crystal  space group  system  experiment  method  remark  result
Cd2Zn3S3Te2  R3m  neutral Zn vacancy (site 2 of 3), 30-site supercell  -  DFT (PBEsol)  doubtful  total magnetization of the cell 0.472 Bohr magnetons; largest atomic spin magnetic moment 0.038 Bohr magnetons
AuSn2  I4/mmm  (001) surface, 6.5 Å film  bulk AuSn2 (Pbca): band gap 0 eV (a metal, no gap)  DFT (PBEsol)  -  computed bandgap energy 0.0 eV
Sb2SeTe2  -  Se-site P in a sheet, 25% P doping  -  DFT (PBEsol)  doubtful  total magnetization of the cell 0.000 Bohr magnetons; largest atomic spin magnetic moment 0.000 Bohr magnetons
Nb2CN (10-10)  R-3m  3.6-Å-thick slab  -  DFT-LDA  -  average nearest-neighbour interatomic distance 2.048 Å; geometric slab thickness excluding atomic radii 2.224 Å; minimum nearest-neighbour distance 1.986 Å
Co2P  I4/mmm  neutral P vacancy, under +1.5% of biaxial strain in the (001) plane, 24-atom cell  -  r2SCAN+rVV10  -  total magnetization of the cell 8.048 Bohr magnetons; largest atomic spin magnetic moment 1.250 Bohr magnetons
Si2CGe (010)  Cm  8.5-Å-thick slab  -  DFT-LDA  doubtful: it includes the strain energy of another functional's geometry  surface energy 1.2 J/m2
delta-WN (11-20)  -  14.3-Å-thick slab  -  SevenNet-l3i5 (machine-learned potential)  -  surface energy 1.6 J/m2
WMoO4  Cm  isolated sheet, 1-layer slab  -  PBE+D3(BJ)  -  valence band maximum below the vacuum level 6.6 eV
SrPbLa4O8  Amm2  -  -  r2SCAN meta-GGA  -  average volume per atom 18 Å^3/atom
Bi2Sb2Se3Te3  R3m  -  -  rVV10  -  computed occupied-unoccupied gap 0.185 eV
KH2OBr3  Pc  -  -  MS2  doubtful: it includes the strain energy of another functional's geometry  ΔH_f -1.0 eV/atom
Ti2CuAl  P4/mmm  -  -  EAM (force field)  -  bulk modulus B 84 GPa